When an O atom (bonded to 3 Zn; 4.00 Å from the defect) at an O vacancy with two H 3.6 and 3.9 Å away (charge +2; as one H on metal and a hydroxyl; the missing O was bonded to 1 In and 3 Zn; the metals nearest to the vacant site are Zn at 1.7 Å, Zn at 2.2 Å, Zn at 2.2 Å, In at 2.5 Å and Zn at 3.0 Å) in amorphous 2:1:3 indium-gallium-zinc oxide is calculated with HSE06 on r²SCAN geometries (remark: such values missed their lab check; a learned potential made the glass), the ¹⁷O quadrupolar coupling constant C_Q is -2.08 MHz.
When a germanium-for-aluminum substitution paired with an yttrium-for-aluminum substitution in corundum (aluminum(III) oxide) (in its lowest form at each charge) is calculated with DFT-HSE06 (remark: not checked against measurements), the hydrostatic strain-induced shift in formation energy for charge state q = -1 at ΔV/V = -1.5%, with EF at the valence band maximum is 594 meV, the hydrostatic strain-induced shift in formation energy for charge state q = -1 at ΔV/V = +1.5%, with EF at the valence band maximum is -586 meV, the formation energy at -2% (001) biaxial strain relative to the unstrained crystal, charge state -1, Fermi level at the valence band maximum is 1627 meV, the formation energy at +2% (001) biaxial strain relative to the unstrained crystal, charge state -1, Fermi level at the valence band maximum is -1770 meV, the change in defect formation energy at -1% strain under uniaxial stress along [100] for charge state -1, most favorable orientation, Fermi level at the VBM is 260 meV and the change in defect formation energy at +1% strain under uniaxial stress along [100] for charge state -1, most favorable orientation, Fermi level at the VBM is -333 meV.